DFT results

N11Y8Zr [P4mm] / DFT-r2SCAN / modulus of elasticity in shear: 61 GPa / modulus of elasticity: 161 GPa
AgO4SrV [P21/c] / DFT-r2SCAN / bulk modulus B: 75 GPa
cubic disilver oxide / DFT-HSE06 / theoretical Eg: 1.1 eV; vs lab value: band gap = 1.2 eV
F8Ga4H3O4Rb [Cm] / DFT-r2SCAN / ΔEf: -2.3 eV atom⁻¹
AlCaCrO4 [P21/m], (010) slab / DFT-r2SCAN / ionization potential (IP): 3.9 eV
Na11AgBiNb3O16 [Cm], (021) surface / DFT-r2SCAN (remark: may be polar) / E_surf: 0.5 J/m2
Cs3F5Zn [I4/mcm] / DFT-HSE06 / theoretical Eg: 6.5 eV
BaC2N4Sr [P4/nbm] / DFT-r2SCAN / mean atomic volume: 15 Å³ per atom
GaGe3MoSc [C2], (001) slab / DFT-r2SCAN / E_surf: 1.3 J/m2
FeNi3 [I4/mmm] / DFT-r2SCAN / ΔEf: -0.1 eV atom⁻¹
GeAs [C2/m] / DFT-r2SCAN / mean atomic volume: 27 Å³ per atom
AgGe4Lu7O20 [C2/c] / DFT-r2SCAN / mean atomic volume: 13 Å³ per atom